Computed values

With DFT-r2SCAN, we obtain for 4H hexagonal Ag a density of states within about 0.2 eV of the Fermi level of 0.259 states/eV per atom and a mean Fermi velocity of 14.37 10⁵ m/s.